Crystal; Symmetry; Method; Energy of formation [eV per atom]; lab value
GaNiO3; P-1, no. 2; r2SCAN+U; -1.5; -
Al3O6Ti; P2/c, no. 13; DFT-r2SCAN; -3.2; -
AgFe(SeO3)2; R-3; r2SCAN+U+rVV10; -0.9; -
Bi2Hg3P4; P-1, no. 2; r2SCAN+rVV10; 0.0; -
Gd3Nb4O3; I4/mmm, no. 139; DFT-r2SCAN; -1.7; -
cesium auride; P213, no. 198; DFT-r2SCAN; -0.3; -
NiPd6TeTi; I4/mmm, no. 139; DFT-r2SCAN; -0.4; -
H6Na2Si; P-3m1, no. 164; DFT-r2SCAN; -0.1; -
tin diselenide; Pa-3, no. 205; r2SCAN+rVV10; -0.2; SnSe2 (P-3m1): formation enthalpy = -124.7 kJ/mol (298 K)
CoGeNS2; Pmn21, no. 31; r2SCAN+rVV10; -0.3; -
GaNi; P213, no. 198; DFT-r2SCAN; -0.4; GaNi (B2, Pm-3m): formation enthalpy = -91 kJ/mol
FeGa4LaZn2; P-4m2, no. 115; DFT-PBEsol; -0.3; -
LaScC2; Pm; r2SCAN+rVV10; -0.3; -
AlOSc3; Pm-3m, no. 221; DFT-r2SCAN; -1.6; -
BiNi2; Pmma, no. 51; r2SCAN+rVV10; 0.0; -
CaGeO4; P21/c, no. 14; r2SCAN+rVV10; -2.1; -
Co4Cr2P3; Pnma, no. 62; DFT-r2SCAN; -0.5; -
copper metavanadate; C2, no. 5; r2SCAN+U; -1.9; -
BaSO4; P6222; DFT-r2SCAN; -2.4; BaSO4 (Pnma): formation enthalpy = -1473.2 kJ/mol (298 K)
SiSn2Te6; P-1, no. 2; r2SCAN+rVV10; -0.1; -
LaS4V; I41/acd, no. 142; r2SCAN+rVV10; -1.6; -
AlCrMn2Nb3Si2; Amm2, no. 38; DFT-r2SCAN; -0.4; -
In3N4Y; P2/m, no. 10; DFT-r2SCAN; -0.4; -
PtTe4Ti2; P2/m, no. 10; r2SCAN+rVV10; -0.7; -
NbO8W3; Pmmm, no. 47; DFT-PBEsol; -2.1; -
Ba3PbTe4; Pm-3m, no. 221; r2SCAN+rVV10; -1.7; -
molybdenum tetrasulfide; P1, no. 1; r2SCAN+rVV10; -0.6; -
Fe3P11S36Zn10; P1, no. 1; r2SCAN+rVV10; -0.5; -
CsMnSe2; I-4m2, no. 119; DFT-r2SCAN; -1.0; -
triphosphorus pentanitride; Pnnm, no. 58; DFT-r2SCAN; -0.2; P3N5 (phase not stated): formation enthalpy = -71.4 kcal/mol (relative to white phosphorus)
Ga2C; P-1; DFT-r2SCAN; 0.1; -
BF8Ta; I-42m, no. 121; r2SCAN+rVV10; -3.2; -